First-principles data

MACE-MPA-0 (machine-learned potential) run on Ta2MoMnRu2 (space group I4mm, No. 107) finished: average volume per atom = 15.1 Å3/atom
rVV10 run on Cu2TeBr6 (space group R-3) finished: average volume per atom = 28.6 Å3/atom
DFT (PBEsol) run on SrRu2Ge2 (space group I4/mmm) finished: average volume per atom = 18.8 Å3/atom
DFT (PBEsol) run on Sc3Rh2Sn (space group P4/mmm, No. 123) finished: average volume per atom = 18.2 Å3/atom
DFT (PBEsol) run on Nb3C2 (space group R-3c) finished: average volume per atom = 12.7 Å3/atom
r²SCAN+rVV10 run on TiNb5Ni9 (space group Cm) finished: average volume per atom = 13.2 Å3/atom
EAM (force field) run on TiAg4 (space group Immm, No. 71) finished: average volume per atom = 17.3 Å3/atom
HSE06 hybrid DFT run on CaGdLi2Pb2 (space group C2/m, No. 12) finished: average volume per atom = 25.4 Å3/atom
r²SCAN+D3(BJ) run on ordered Ga0.5Al0.5As (space group Imm2, No. 44) finished: average volume per atom = 18.3 Å3/atom
DFT (PBEsol) run on VW5Mo6 (space group Immm) finished: average volume per atom = 15.3 Å3/atom
DFT (PBEsol) run on Ca4Au6In2Al7Ga (space group I-42m, No. 121) finished: average volume per atom = 20.4 Å3/atom
r²SCAN+D3(BJ) run on Hf3Ti2S10 (space group C2/m) finished: average volume per atom = 21.1 Å3/atom
PET-MAD-S 1.6 (machine-learned potential) run on LiCuAlGaSe4 (space group I-4) finished: average volume per atom = 22.3 Å3/atom
PET-OMat-S (machine-learned potential) run on Ga2BP3 (space group Cm, No. 8) finished: average volume per atom = 17.4 Å3/atom
DFT (PBEsol) run on ordered In0.5Al0.5S (space group C2/m, No. 12) finished: average volume per atom = 24.6 Å3/atom
DFT (PBEsol) run on Ta3Nb4Rh (space group P4/mmm) finished: average volume per atom = 17.1 Å3/atom
EAM (force field) run on PtPd5Ag4 (space group P4/mmm, No. 123) finished: average volume per atom = 15.5 Å3/atom
HSE06 hybrid DFT run on ordered Mn8Si0.5Ge0.5 (space group C2/m, No. 12) finished: average volume per atom = 10.5 Å3/atom
r2SCAN meta-GGA run on KHfBr2Cl (space group Cmcm) finished: average volume per atom = 28.8 Å3/atom
r2SCAN meta-GGA run on Sr2HgAsSb (space group Cmc21, No. 36) finished: average volume per atom = 31.3 Å3/atom
r2SCAN meta-GGA run on MnFeS3 (space group P21/m, No. 11) (remark: doubtful) finished: average volume per atom = 17.2 Å3/atom
PET-OMAD-S (machine-learned potential) run on PdCuAg3Au3 (space group C2) finished: average volume per atom = 15.8 Å3/atom
PET-OMAD-S (machine-learned potential) run on NaLiBe2Sb2 (space group P4mm, No. 99) finished: average volume per atom = 19.5 Å3/atom
MACE-MPA-0 (machine-learned potential) run on IrRh2Ni5 (space group I4/mmm, No. 139) finished: average volume per atom = 12.4 Å3/atom
TM run on GaAl2In3P3Sb3 (space group Pmm2, No. 25) finished: average volume per atom = 26.6 Å3/atom
SOGGA run on Ni3Pd3AgBi (space group Amm2) finished: average volume per atom = 14.2 Å3/atom
r2SCAN meta-GGA run on Mn8Ge (space group I4/mmm, No. 139) finished: average volume per atom = 10.8 Å3/atom
r2SCAN meta-GGA run on CaMg3Zn (space group P21/m) finished: average volume per atom = 24.5 Å3/atom
DFT (PBEsol) run on MnAl5 (space group P6322, No. 182) finished: average volume per atom = 14.1 Å3/atom
PET-MAD-S 1.6 (machine-learned potential) run on TiNb4Mo5 (space group P4/mmm, No. 123) finished: average volume per atom = 16.7 Å3/atom
DFT (PBEsol) run on CuNiAl3 (space group Cmcm) finished: average volume per atom = 13.2 Å3/atom
r2SCAN meta-GGA run on Mn5FeCo4 (space group P4/mmm, No. 123) (remark: doubtful) finished: average volume per atom = 11.6 Å3/atom